{"compound": "CsBaNp2O7", "space_group": "P4/mmm", "method": "DFT (r2SCAN)", "theoretical Eg [eV]": 0.39}